DFT results

Within HSE06, C on O's site next to a vacancy of O in beta-Ga2O3 (C2/m) (charge +1, spin 1/2, on the O site with 3 Ga at a mean 1.91 Å and the O site with 4 Ga at a mean 2.01 Å, about Cs symmetry, nucleus: Ga with 4 O at 1.79 to 2.04 Å, part of the defect, 4.96 Å from the atom with the most spin) (remark: this charge is never the stable one) is found to have an e²qQ/h for ⁶⁹Ga of 61.8 MHz, a η<sub>Q</sub> of 0.03 and a Voronoi spin population of the atom of 0.000 electrons.

Tc on Ga's site in InGaZnO4 (P2/m) (Ga and Zn ordered in rows, charge +3, spin 1/2, about Cs symmetry, nucleus: Ga with 5 O at 1.84 to 2.09 Å, 3.44 Å from the atom with the most spin, mean of 2 alike) was studied in r2SCAN on HSE06 geometries, where its e²qQ/h for ⁶⁹Ga equals 42.5 MHz and its Voronoi spin population of the atom equals 0.001 electrons.

Within HSE06, Cr on Ga's site in wurtzite GaN (P63mc) (charge +1, spin 1, about C3v symmetry, nucleus: Ga with 4 N at 1.94 to 1.99 Å, 3.2 Å from the atom with the most spin, mean of 3 alike) is found to have an e²qQ/h for ⁶⁹Ga of 13.9 MHz, a η<sub>Q</sub> of 0.29, a Voronoi spin population of the atom of 0.006 electrons, a net s-electron spin within the atom's projector augmented-wave sphere of 0.002 electrons and an integrated p spin density inside the atomic PAW sphere of 0.004 electrons.